Computed values

K₄HClBr₂ (P2/m, No. 10), neutral point defect Cuᵢ, 32-atom cell, μi = μi(pure element) / PBEsol / formation energy 2.31 eV
La₄AgZn₃ (P4/mmm, No. 123) / r²SCAN+SOC / density of states within about 0.4 eV of the Fermi level 0.922 states/eV per atom
ordered Na₀.₅Li₀.₅BeAs(112̄0) (P3̄m1, No. 164), thickness t = 3.8 Å / HSE06 / ionization energy 4.49 eV
ordered In₀.₂₅Al₀.₇₅P₀.₂₅Sb₀.₇₅ (Pmm2, No. 25), neutral point defect V_Sb (site 3 of 3), 32-atom cell, μi = μi(pure element) / PBEsol+D3 (remark: doubtful: it includes the strain energy of another functional's geometry) / formation energy 3.56 eV
Co₂Fe₂PdPtNi₂ (P2/m, No. 10) / HSE06 / magnetic moment 1.60 μB per atom
CsNa₂Bi(110) (Fm3̄m, No. 225), thickness t = 11.5 Å / HSE06 (remark: doubtful: it includes the strain energy of another functional's geometry) / surface energy 0.07 J/m²
MgHfSb (P4/nmm), (001) surface, 14.7 Å film / PBEsol+SOC / work function 3.82 eV
InGaSe3 (Cc), (010) surface, 6.0 Å film / r2SCAN / surface energy 0.33 J/m²